Computed values

crystal, case, method, remark, initial-state oxygen 1s core-electron binding energy minus its mean value in the film without defects [eV], defect-induced initial-state shift in the O 1s binding energy of the same atom [eV]
low-density amorphous InGaZnO4 (4.75 g/cm³), "O atom (bonded to 3 In and 1 Ga; 3.59 Å from the defect) at interstitial H (charge -1; as a hydroxyl; nearest metals In at 2.7 Å, In at 2.8 Å, In at 2.8 Å, Ga at 2.8 Å and Ga at 2.9 Å)", r²SCAN, "not checked against measurements; a learned potential made the glass; it may ionize in a larger cell; metals trap two of the electrons, and in HSE06 such forms are almost never as stable as charge +1; includes a lasting rearrangement of the glass; without the cell's charged background, about 0.2 eV higher per unit of positive charge; with the core hole its sign may differ", -0.07, 0.18